{"compound": "monoclinic HfO2", "system": "strontium substitutional on hafnium adjacent to hydrogen in an interstitial position, in its lowest form at each charge", "method": "HSE06", "remark": "not checked against measurements", "formation enthalpy change ΔH_f of the defect (q = -1, E_F = E_VBM) at -1.5% hydrostatic volumetric strain [meV]": 264, "formation enthalpy change ΔH_f of the defect (q = -1, E_F = E_VBM) at +1.5% hydrostatic volumetric strain [meV]": -272, "formation energy at -2% (001) biaxial strain relative to the unstrained crystal, charge state -1, Fermi level at the valence band maximum [meV]": 663, "formation energy at +2% (001) biaxial strain relative to the unstrained crystal, charge state -1, Fermi level at the valence band maximum [meV]": -595, "change in defect formation energy at -1% strain under uniaxial stress along [100], charge state -1, Fermi level at the VBM [meV]": 124, "change in defect formation energy at +1% strain under uniaxial stress along [100], charge state -1, Fermi level at the VBM [meV]": -135}